{"compound": "BaAu2 intermetallic", "space_group": "P6/mmm, no. 191", "method": "PBE+D3", "heat of formation [eV atom⁻¹]": -0.65}
{"compound": "AgAlO2", "space_group": "P3m1", "method": "DFT-LDA", "heat of formation [eV atom⁻¹]": -1.79}
{"compound": "strontium lanthanum tantalum oxide (Sr2LaTaO6)", "space_group": "P4/mmm, no. 123", "method": "MACE-MPA-0 (machine-learned potential)", "heat of formation [eV atom⁻¹]": -2.94}
{"compound": "W2Mo2GeSi7", "space_group": "P4mm", "method": "DFT (r2SCAN)", "heat of formation [eV atom⁻¹]": -0.32}
{"compound": "Pd2Au2In3Sn intermetallic", "space_group": "Amm2, no. 38", "method": "LAK", "remark": "doubtful: it includes the strain energy of another functional's geometry", "heat of formation [eV atom⁻¹]": -0.19}
{"compound": "strontium chromium cobalt oxide (Sr2CrCoO6)", "space_group": "P4/mmm, no. 123", "method": "DFT (PBE)", "remark": "doubtful: it includes the strain energy of another functional's geometry", "heat of formation [eV atom⁻¹]": -2.25}
{"compound": "SnSiO4", "space_group": "P-6m2", "method": "PBEsol+D3(BJ)", "remark": "doubtful: it includes the strain energy of another functional's geometry", "heat of formation [eV atom⁻¹]": -1.96}
{"compound": "In4GaN3As2", "space_group": "R3m", "method": "DFT (PBE)", "heat of formation [eV atom⁻¹]": 0.16}